Calculated properties

Crystal & System & Functional & Remark & Result \\
\hline
bare amorphous Al$_2$O$_3$ substrate & Si atom (in SiH3; bonded to 3 H, and to O of the surface) of reacted SiH4 (split into SiH3 (on O) and H (on Al)), coverage = 0.90/nm2 & HSE06 ΔSCF on r2SCAN+rVV10 geometries & not checked against measurements; one small patch, and a learned potential made the glass; other products may be lower & XPS chemical shift of Si 2p3/2 vs. Si bonded to 4 H in SiH$_4$(g) 0.29 eV \\
SiO$_2$(101) (α-cristobalite, single SiOH: 4.9 nm⁻²) & Si atom (in C2H6ClSi; bonded to 2 C and Cl, and to O of the surface) of the adsorbed product of the step O-H* + SiMe3Cl → O-SiMe2Cl* + CH4, coverage = 0.61/nm2 & HSE06 ΔSCF on r2SCAN+rVV10 geometries & not checked against measurements; the product may have lower forms & core-level shift (CLS) of Si 2p3/2 relative to the Si atom with 3 C and one Cl as nearest neighbors in the free Me3SiCl molecule 0.93 eV \\
clean Ir(111) & Si atom (in C2H6ClSi; bonded to 2 C and Cl, and to Ir of the surface) of reacted SiMe2Cl2 (split into C2H6ClSi (on Ir) and Cl (on Ir)), coverage = 0.98/nm2 & r2SCAN ΔSCF on r2SCAN+rVV10 geometries & not checked against measurements; other products may be lower & core-level Si 2p3/2 binding-energy shift (relative to Si bonded to 2 C and 2 Cl in gaseous SiMe2Cl2, after adding the adsorbate-free surface's work function) -2.52 eV; initial-state part of the Si 2p3/2 shift (relative to Si bonded to 2 C and 2 Cl in gaseous SiMe2Cl2, after adding the adsorbate-free surface's work function) 0.09 eV; final-state (screening) part of the Si 2p3/2 shift (relative to Si bonded to 2 C and 2 Cl in gaseous SiMe2Cl2, after adding the adsorbate-free surface's work function) -2.61 eV \\
clean monoclinic ZrO$_2$($\bar{1}$11) surface & Si atom (in ClH2Si; bonded to 2 H and Cl, and to O of the surface) of reacted SiH2Cl2 (split into ClH2Si (on O and Zr) and Cl (on Zr)), coverage = 0.75/nm2 & PBEsol ΔSCF on r2SCAN+rVV10 geometries & not checked against measurements; other products may be lower & Si 2p3/2 binding energy shift with respect to Si bound to 2 H and 2 Cl atoms in gaseous SiH$_2$Cl$_2$ -1.63 eV \\
clean RuAl(110) & Si atom (bonded to 3 Cl and Si; one of 2 alike) of intact adsorbed Si2Cl6, coverage = 1.00/nm2 & PBEsol ΔSCF on r2SCAN+rVV10 geometries & not checked against measurements; at best metastable, as a reacted form is lower & Si 2p3/2 core-electron binding energy shift (ΔCEBE) from Si attached to 3 Cl and another Si in an isolated Si$_2$Cl$_6$ molecule, with the adsorbate-free slab's work function added -1.74 eV \\
H-terminated Si(100)-(2×1) (one H per dimer atom) & Si atom (bonded to 3 H) of intact adsorbed SiH2, coverage = 0.85/nm2 & r2SCAN ΔSCF on r2SCAN+rVV10 geometries & not checked against measurements; at best metastable, as a reacted form is lower & XPS chemical shift of Si 2p3/2 vs. Si bonded to 2 H in SiH$_2$(g) -4.08 eV; initial-state part of BE(Si 2p3/2) − BE(2p3/2 of Si bonded to 2 H in SiH$_2$ gas) -0.87 eV; core-hole screening part of the Si 2p3/2 CLS relative to Si coordinated to 2 H in an isolated SiH$_2$ molecule -3.21 eV \\
hydroxyl-covered monoclinic HfO$_2$($\bar{1}$11) with OH densities of 2.3 nm⁻² (terminal) and 2.3 nm⁻² (bridging) & Si atom (bonded to O and 3 C) of intact adsorbed SiMe3(OMe), coverage = 0.76/nm2 & PBEsol ΔSCF on r2SCAN+rVV10 geometries & not checked against measurements; at best metastable, as a reacted form is lower & core-level Si 2p3/2 binding-energy shift (relative to Si bonded to O and 3 C in gaseous SiMe3(OMe)) 0.17 eV \\
clean W(110) & Si atom (in Cl2HSi; bonded to H and 2 Cl, and to 4 W of the surface) of reacted SiHCl3 (split into Cl2HSi (on W) and Cl (on W)), coverage = 0.88/nm2 & r2SCAN ΔSCF on r2SCAN+rVV10 geometries & not checked against measurements; other products may be lower & Si 2p3/2 CLS after adding the surface's pre-adsorption work function (ref. Si bonded to H and 3 Cl in SiHCl$_3$ gas) -4.06 eV; initial-state part of the Si 2p3/2 shift (relative to Si bonded to H and 3 Cl in gaseous SiHCl3, after adding the adsorbate-free surface's work function) -0.74 eV; final-state (screening) part of the Si 2p3/2 shift (relative to Si bonded to H and 3 Cl in gaseous SiHCl3, after adding the adsorbate-free surface's work function) -3.32 eV \\
clean C54-TiSi$_2$(001) slab & Si atom (bonded to H and 3 C) of intact adsorbed SiHMe3, coverage = 0.64/nm2 & r2SCAN ΔSCF on r2SCAN+rVV10 geometries & not checked against measurements; the thin slab distorts; the surface is metastable, as it has a lower form; at best metastable, as a reacted form is lower & core-level Si 2p3/2 binding-energy shift (relative to Si bonded to H and 3 C in gaseous SiHMe3, after adding the adsorbate-free surface's work function) -0.90 eV; initial-state part of the Si 2p3/2 shift (relative to Si bonded to H and 3 C in gaseous SiHMe3, after adding the adsorbate-free surface's work function) 1.07 eV; final-state (screening) part of the Si 2p3/2 shift (relative to Si bonded to H and 3 C in gaseous SiHMe3, after adding the adsorbate-free surface's work function) -1.97 eV \\
clean Rh(111) & Si atom (bonded to 3 N, and to 2 Rh of the surface) of intact adsorbed SiH(NMe2)3, coverage = 1.01/nm2 & RPBE ΔSCF on r2SCAN+rVV10 geometries & not checked against measurements; partly dissociated, with a bond stretched by over 18%; at best metastable, as a reacted form is lower & core-level Si 2p3/2 binding-energy shift (relative to Si bonded to H and 3 N in gaseous SiH(NMe2)3, after adding the adsorbate-free surface's work function) -0.73 eV \\
amorphous InGaZnO$_4$ bearing 6.9 OH groups per square nanometer & Si atom (in H3OSi; bonded to 2 H and O, and to O of the surface) of the adsorbed product of the step O-SiH3* + H2O → O-SiH2(OH)* + H2 (earlier: SiH3(NiPr2) binds at O-H and loses NiPr2 as HNiPr2), coverage = 0.86/nm2 & r2SCAN ΔSCF on r2SCAN+rVV10 geometries & not checked against measurements; one small patch, and a learned potential made the glass; the surface is metastable, as it has a lower form; the product may have lower forms & Si 2p3/2 core-level shift (CLS) referenced to Si coordinated by 3 H and N in gas-phase SiH$_3$(NiPr$_2$) -0.18 eV; initial-state part of the Si 2p3/2 shift (relative to Si bonded to 3 H and N in gaseous SiH3(NiPr2)) 0.61 eV; final-state (screening) part of the Si 2p3/2 shift (relative to Si bonded to 3 H and N in gaseous SiH3(NiPr2)) -0.79 eV \\
bare NiAl(110) & Si atom (bonded to 2 F, and to 2 Ni of the surface) of intact adsorbed SiF2, coverage 1.08 per nm² & RPBE ΔSCF on r2SCAN+rVV10 geometries & not checked against measurements & ΔBE(Si 2p3/2) vs. Si bonded to 2 F in gas-phase SiF$_2$, after adding the work function Φ of the adsorbate-free surface -4.52 eV \\
clean Ru(0001) & Si atom (bonded to O and 3 C) of intact adsorbed SiMe3(OEt), coverage = 0.99/nm2 & PBEsol ΔSCF on r2SCAN+rVV10 geometries & not checked against measurements; at best metastable, as a reacted form is lower; the hole is probably overscreened in this small cell & core-level Si 2p3/2 binding-energy shift (relative to Si bonded to O and 3 C in gaseous SiMe3(OEt), after adding the adsorbate-free surface's work function) 0.11 eV \\
pristine Si$_{0.5}$Ge$_{0.5}$(100) with buckled dimers in a p(2×2) arrangement & Si atom (in H2ISi; bonded to 2 H and I, and to Ge of the surface) of reacted SiH2I2 (split into H2ISi (on Ge and Si) and I (on Si)), coverage = 0.82/nm2 & HSE06 ΔSCF on r2SCAN+rVV10 geometries & not checked against measurements; one random arrangement of the alloy; other products may be lower; less sure, as electrons probably drifted into a level that the hole pulls down & Si 2p3/2 binding energy shift with respect to Si bound to 2 H and 2 I atoms in gaseous SiH$_2$I$_2$ -2.14 eV \\
clean MgO(100) & Si atom (bonded to 3 H and N, and to O of the surface) of intact adsorbed trisilylamine, coverage = 0.71/nm2 & r2SCAN ΔSCF on r2SCAN+rVV10 geometries & not checked against measurements; at best metastable, as a reacted form is lower & Si 2p3/2 core-level shift (CLS) referenced to Si coordinated by 3 H and N in gas-phase SiH$_3$(NSi$_2$H$_6$) -1.58 eV; initial-state part of the Si 2p3/2 shift (relative to Si bonded to 3 H and N in gaseous SiH3(NSi2H6)) -0.25 eV; final-state (screening) part of the Si 2p3/2 shift (relative to Si bonded to 3 H and N in gaseous SiH3(NSi2H6)) -1.33 eV \\
clean Si-Co-Si trilayer-terminated CoSi$_2$(111) & Si atom (in C8H21N2Si; bonded to H and 2 N, and to Co of the surface) of reacted SiH2(NHtBu)2 (split into C8H21N2Si (on Co and Si) and H (on Co and Si)), coverage = 0.91/nm2 & r2SCAN ΔSCF on r2SCAN+rVV10 geometries & not checked against measurements; other products may be lower & core-level Si 2p3/2 binding-energy shift (relative to Si bonded to 2 H and 2 N in gaseous SiH2(NHtBu)2, after adding the adsorbate-free surface's work function) -0.68 eV; initial-state part of the Si 2p3/2 shift (relative to Si bonded to 2 H and 2 N in gaseous SiH2(NHtBu)2, after adding the adsorbate-free surface's work function) 1.94 eV; final-state (screening) part of the Si 2p3/2 shift (relative to Si bonded to 2 H and 2 N in gaseous SiH2(NHtBu)2, after adding the adsorbate-free surface's work function) -2.62 eV \\